gaseous Ru(NH3), name: ammineruthenium
functional: binary-encounter-Bethe (BEB) theory on G0W0 levels//ωB97X-D3(BJ)
remark: not checked against measurements; a ground state's spin is unsure
total electron-impact ionization cross section at 50 eV: 12.0 Å²
total electron-impact ionization cross section at 70 eV: 12.1 Å²
total electron-impact ionization cross section at 100 eV: 11.4 Å²
total electron-impact ionization cross section at 200 eV: 8.86 Å²
total electron-impact ionization cross section at 500 eV: 5.19 Å²
total electron-impact ionization cross section at 1000 eV: 3.14 Å²

surface-fluorinated β-Ga$_{2}$O$_{3}$(010), 11.6 F nm⁻², ligand transfer F* + SOCl2 → Cl* + SOFCl, which hands Cl to a top Ga atom (originally bonded to 3 F and 2 O), 1.37 nm² cell
functional: r²SCAN+rVV10
remark: not checked against measurements; the surface is metastable, as it has a lower form
initial-state adsorption energy E$_{ads}$ (negative values indicate binding): -1.12 eV
overall reaction energy, separated reactants to separated products: -0.28 eV
energy of the adsorbed products relative to the separated reactants, before desorption: -0.90 eV
product desorption energy: 0.62 eV
ΔE (separated reactants → separated products, most stable surface structure found): -0.44 eV

dried amorphous SiO$_{2}$ surface with strained, exposed Si and a free OH density of 1.4 nm⁻², surface Si atom (bonded to 4 O, and to C of the adsorbate; 1.4 Å below the adsorbate-free surface's top heavy atom) beside intact adsorbed MgCp2, coverage 0.69 per nm²
functional: PBEsol ΔSCF on r²SCAN+rVV10 geometries
remark: its lab check passed, but had no case like this; one small patch, and a learned potential made the glass; the surface is metastable, as it has a lower form; partly dissociated, with a bond stretched by over 18%; at best metastable, as a reacted form is lower
BE(Si 2p3/2) relative to E$_{vac}$ of the surface prior to adsorption (single-line experimental calibration): 108.55 eV
Si 2p3/2 relative binding energy (substrate line set to zero): -0.02 eV

β-Si$_{3}$N$_{4}$ (0001) with surface densities of 6.0 nm⁻² for NH$_{2}$ and 6.0 nm⁻² for NH, C atom (in a molecule with no bond to the surface; bonded to 2 H, N and C; one of 4 alike) of intact adsorbed SiH2(NEt2)2, coverage 0.67 per nm²
functional: PBEsol ΔSCF on r²SCAN+rVV10 geometries
remark: its lab check passed, but had no case like this
BE(C 1s) relative to E$_{vac}$ of the surface prior to adsorption (single-line experimental calibration): 290.01 eV